Cu3NiTe2Se2 [Cmm2]
functional: MACE-MPA-0 (machine-learned potential)
compression modulus: 19 GPa